Calculated properties

Formula, Space group, Case, Method, Remark, Result
MgGa2SiN4, "I-42m, no. 121", self-localized electron, DFT-r2SCAN, no self-trapped carrier was found, energy gain of the trapped state over the delocalized state 0.00 eV
SrCuF6, R-3m, "(10-11) surface, ending in half a plane of Sr over 2 F", DFT-r2SCAN, -, surface formation energy 0.7 J/m2
BaB2S4(010), "Cc, no. 9", "outermost layer S, subsurface Ba", DFT-r2SCAN, -, direction-averaged surface stress (tensile positive) 0.2 N/m
HoCo2In(100), "Pmma, no. 51", "outermost layer half a plane of Co, subsurface HoCoIn", DFT-r2SCAN, -, displacement of surface cobalt atoms away from the middle of the slab -0.19 Å
HoPO4(100), "I41/amd, no. 141", "outermost layer O, subsurface HoPO2", DFT-r2SCAN, 4f levels left out, computed surface band gap 5.68 eV
Sr5As4(110), "Cmce, no. 64", "outermost layer half a plane of Sr, subsurface Sr and As, from the bulk band edges", DFT-HSE06, -, ionization energy 3.0 eV
AlN, -, H–H complex (H_{i}–H_{i}), DFT-r2SCAN, -, (2+/0) CTL above the VBM 1.66 eV; (0/2-) CTL above the VBM 3.61 eV
double perovskite Sr2YSbO6(001), -, "outermost layer 2 O, subsurface YSb, from the bulk band edges", DFT-r2SCAN, -, conduction band minimum below the vacuum level 1.0 eV
B2 YIr, -, "neutral Y-site vacancy, yttrium chemical potential at its upper limit", DFT-r2SCAN, -, formation energy before relaxation 4.88 eV; Δμ_tot 0.0 μB
ZnSn2O5, "Cmcm, no. 63", "Zn-site vacancy, Δμ at the growth limit of lowest defect ΔH_f", r2SCAN with HSE06 band edges, further charges may be stable, formation energy at the VBM for charge state +2 2.73 eV; formation energy at the VBM for charge state 0 3.40 eV; formation energy at the VBM for charge state -1 4.82 eV; formation energy at the VBM for charge state -2 6.57 eV
double perovskite Ba2MgWO6, "Fm-3m, no. 225", Nb at the W position, r2SCAN with HSE06 band edges, further charges may be stable, ZPL (e⁻ capture at q = 0) 3.35 eV; lattice relaxation energy for electron capture by the 0 charge state 0.97 eV; mean phonon energy of the q → q − 1 electron-capture transition with q = 0 52 meV; lower limit on the Huang–Rhys factor for electron capture by a center of charge 0 18.7; classical electron capture barrier for charge state 0 1.47 eV; emission peak energy for radiative electron capture in charge state 0 2.39 eV
chalcopyrite CuGaSe2, -, "H in an interstitial position, Δμ at the growth limit of lowest defect ΔH_f", r2SCAN with HSE06 band edges, -, formation energy at the VBM for charge state +1 1.20 eV; formation energy at the VBM for charge state -1 3.08 eV
BaZnF4, Cmc21, Zn vacancy, r2SCAN with HSE06 band edges, further charges may be stable, unpaired-electron count n_unp at a net charge of -1 1; unpaired-electron count n_unp at a net charge of -2 0.00
MnCoGa2(102), "P4/mmm, no. 123", "outermost layer Ga, subsurface MnCo", DFT-r2SCAN, -, displacement of surface gallium atoms away from the middle of the slab 0.12 Å
CaSc2O4, "Fd-3m, no. 227", "Li at the Ca position, Δμ at the growth limit of lowest defect ΔH_f", r2SCAN with HSE06 band edges, -, formation energy at the VBM for charge state +1 2.00 eV; formation energy at the VBM for charge state 0 2.01 eV; formation energy at the VBM for charge state -1 3.07 eV
MgZnS2, P3m1, "(11-20) surface, ending in MgZnS2 over MgZnS2, from the bulk band edges", DFT-r2SCAN, -, conduction band minimum below the vacuum level 3.4 eV
β-BaZrF6, -, H in an interstitial position, DFT-HSE06, -, (1+/1-) CTL above the VBM 6.28 eV; (1+/1-) CTL below the CBM 2.44 eV
LaTa3O9, "Pnma, no. 62", "H in an interstitial position, Δμ at the growth limit of lowest defect ΔH_f", r2SCAN with HSE06 band edges, -, defect formation energy E^f for a mid-gap Fermi level 0.01 eV
CrTiSe4, "P2/m, no. 10", -, r2SCAN+rVV10, -, monolayer total magnetic moment 2.42 μB per formula unit; monolayer thickness t (top to bottom atomic plane) 3.11 Å; bulk interlayer spacing 6.25 Å; closest interlayer contact distance 3.71 Å
ordered ScTe0.5S0.5(01-15), "R3m, no. 160", "outermost layer Te, subsurface Sc2S", DFT-r2SCAN, -, WF 3.4 eV
BaCu2SnS4, "P3121, no. 152", Sn-site vacancy, DFT-HSE06, -, (2+/1+) CTL above the VBM 0.02 eV; (2+/1+) CTL below the CBM 1.58 eV
CuIn2PS2, I-4m2, O on P's site, r2SCAN with HSE06 band edges, further charges may be stable, unpaired-electron count n_unp at a net charge of 0 1; unpaired-electron count n_unp at a net charge of -1 0.00
zinc-blende ZnSe, F-43m, Al on Zn's site next to a vacancy of Se, DFT-r2SCAN, -, complex binding energy for (Al_{Zn}–V_{Se})[3+] formed from Al_{Zn}[1+] + V_{Se}[2+] (positive means attraction) -1.31 eV; complex binding energy for (Al_{Zn}–V_{Se})[1+] formed from Al_{Zn}[1+] + V_{Se}[0] (positive means attraction) -0.03 eV
defect chalcopyrite ZnGa2Te4, "I-4, no. 82", "F at the Te position, Δμ at the growth limit of lowest defect ΔH_f", r2SCAN+rVV10 with HSE06 band edges, further charges may be stable, defect formation energy E^f for a mid-gap Fermi level 1.85 eV